Simulation summary

r2SCAN meta-GGA predicts that Mo2 Ta5 W5 (space group C2/m) has an enthalpy of formation of -0.12 eV per atom.